DFT results

Q: What does Stillinger-Weber (force field) give for ordered CdSe0.75Te0.25 (Cm, No. 8)?
A: The volume is 29.2 Å³ per atom.

Q: What does SOGGA give for a neutral Cd_i center in ordered CdS0.5Te0.5 (I-42d, No. 122) (40-atom supercell, referenced to the pure elements) (remark: doubtful: it includes the strain energy of another functional's geometry)?
A: The defect formation enthalpy ΔHf is 1.72 eV.

Q: What does DFT-HSE06 give for a slab cut parallel to the (100) plane of CaCo2Si2 (thickness ≈ 10 Å, Ni substituted for the outermost Co)?
A: The calculated E_gap is 0.00 eV.

Task: estimate the DFT-PBEsol result for ordered CdS0.75Se0.25 (Pmmm, No. 47).
Answer: E_f -0.51 eV atom⁻¹

Task: estimate the PET-MAD-S 1.6 (machine-learned potential) result for a neutral Sn_i center in ordered SnPtS1.5Se2.5 (P3m1, No. 156) (48-atom supercell, referenced to the pure elements) (remark: doubtful: it includes the strain energy of another functional's geometry).
Answer: defect formation enthalpy ΔHf 1.09 eV

Task: estimate the HISS result for the Lu2Zr2O7(110) surface (C2/m, No. 12) (film 16.3 angstroms in thickness).
Answer: calculated E_gap 5.73 eV

Q: What does DFT-r2SCAN give for the Pd4Au2Cu5(100) surface (C2/m, No. 12) (film 6.4 angstroms in thickness)?
A: The electron work function is 4.76 eV.

Q: What does vdW-DF3-opt2 give for the La4N2O(11-20) surface (R-3m, No. 166) (film 9.1 angstroms in thickness)?
A: The calculated E_gap is 0.00 eV.

Q: What does DFT-r2SCAN give for Ag2Cu4Al (R3m, No. 160)?
A: The calculated E_gap is 0.00 eV.

Task: estimate the HSE06+D3(BJ) result for a neutral Se_Mo center (next to 6 S) in ordered W0.25Mo0.75SSe (P-6m2, No. 187) (36-atom supercell, referenced to the pure elements) (remark: doubtful: it includes the strain energy of another functional's geometry).
Answer: defect formation enthalpy ΔHf 5.89 eV

Q: What does DFT (LDA) give for an In_Nb center in a sheet of NbOBr2 (niobium oxide dibromide) (1 in every 8 substituted) (remark: doubtful: it includes the strain energy of another functional's geometry)?
A: The ΔE_sub is 2.91 eV.

Q: What does DFT-PBEsol give for the Cr4Ni(001) surface (Fmmm, No. 69) (film 9.9 angstroms in thickness)?
A: The electron work function is 4.96 eV.

Task: estimate the optPBE-vdW result for a Pt_Au center in Ta2AuAl (Immm, No. 71) (1 in every 9 substituted).
Answer: average DOS within approximately ±0.4 eV of the Fermi level 0.617 states/eV per atom

Q: What does DFT-PBEsol give for a neutral Ru vacancy in YRuIn5 (P4/mmm) (28-atom cell)?
A: The average DOS within approximately ±0.4 eV of the Fermi level is 0.387 states/eV per atom.

Task: estimate the DFT-PBEsol result for RuNi2Pt2Pd (I-4m2).
Answer: bulk elastic modulus 260 GPa

Task: estimate the HSE06+D3 result for a two-dimensional structure of Hf2ZrS4Se2 (C2, No. 5) (number of layers: 3).
Answer: electron affinity 5.02 eV

Q: What does r²SCAN-L give for PdPtAg2O4 (P2/m, No. 10)?
A: The volume is 13.6 Å³ per atom.

Task: estimate the rVV10 result for VS2 (vanadium disulfide) (R3m, No. 160).
Answer: average DOS within approximately ±0.4 eV of the Fermi level 0.454 states/eV per atom, spin polarization P close to the Fermi level -40.35 %, Hill shear modulus 27.59 GPa, VRH Young's modulus 69.88 GPa, max. atomic spin moment ms 0.784 μB and Hill-averaged Poisson ratio 0.266

Q: What does DFT-r2SCAN give for MgIrLi2 (Fmmm, No. 69)?
A: The calculated E_gap is 0.00 eV.

Q: What does PET-OMat-S (machine-learned potential) give for SnZn3S4 (P-43m, No. 215) (remark: doubtful: the cell is unstable against strain in DFT)?
A: The bulk elastic modulus is 56 GPa.

Task: estimate the DFT-r2SCAN result for Al substituting for Sn in NiCuSn4 (P4/mmm) (1 in 16).
Answer: cell parameter a 4.431 Å, c 6.315 Å, mean dopant–neighbour distance over the 10 closest atoms 2.901 Å and ΔV_atom/V_atom -1.884 %

Q: What does DFT-PBEsol give for a Cu_Sn center in Tl2CdSnCl6 (R3, No. 146) (1 in every 4 substituted)?
A: The calculated widest gap in the density of states around EF is 2.019 eV and the calculated gap between the highest occupied and lowest unoccupied levels is 0.000 eV.

Q: What does DFT-PBEsol give for a neutral Mo_Ge center (site 3 of 3) in ordered MoGe0.75Si1.25 (P4mm, No. 99) (48-atom simulation cell)?
A: The average DOS within approximately ±0.4 eV of the Fermi level is 0.256 states/eV per atom.

Task: estimate the DFT-PBEsol result for La3Zn2Sn2 (Immm).
Answer: calculated E_gap 0.00 eV

Task: estimate the BLYP result for the HfTi2C(100) surface (Cmmm, No. 65) (film 4.6 angstroms in thickness).
Answer: calculated E_gap 0.00 eV

Q: What does DFT (LDA) give for a neutral Pd_Pt center (next to 8 Fe and 4 Pt) in Fe5Pt4Pd (C2/m, No. 12) (30-atom supercell, referenced to the pure elements) (remark: doubtful: it includes the strain energy of another functional's geometry)?
A: The defect formation enthalpy ΔHf is 0.34 eV.

Q: What does DFT (LDA) give for the MgZrN2(110) surface (I4_1/amd, No. 141) (film 11.0 angstroms in thickness) (remark: doubtful: it includes the strain energy of another functional's geometry)?
A: The surface formation energy is 2.85 J m-2.

Task: estimate the DFT-r2SCAN result for Ga4Al2PSb5 (R3, No. 146).
Answer: volume 27.5 Å³ per atom

Task: estimate the HSE12s result for La3Mn2N5 (Immm) (remark: not the ground state).
Answer: calculated E_gap 0.00 eV

Q: What does rVV10 give for ordered CoSeBr0.5Cl0.5 (P-1, No. 2) (remark: doubtful: it relaxed to a cell whose proportions differ from the given one's by over 8%)?
A: The E_f is -0.52 eV atom⁻¹.

Q: What does DFT-HSE06 give for a neutral Ar_i center in LaIr6Sn4 (P-6m2, No. 187) (33-atom simulation cell)?
A: The average DOS within approximately ±0.4 eV of the Fermi level is 0.357 states/eV per atom.

Q: What does HSE06+D3 give for MoSSe (Pmmn, No. 59)?
A: The cell parameter a is 3.198 Å, the b-axis length is 12.85 Å, the c is 5.532 Å, the crystallographic density Dx is 6.049 g/cm^3, the average nearest-neighbor distance ⟨dNN⟩ is 2.420 Å and the average interlayer distance d is 6.424 Å.